Calculated properties

| compound | symmetry | method | resistivity × MFP, worst axis [×10⁻¹⁶ Ω m²] |
|---|---|---|---|
| CaLa8Ru4 | #12 | r²SCAN | 52.0 |
| DyMn12 | #119 | r²SCAN | 135 |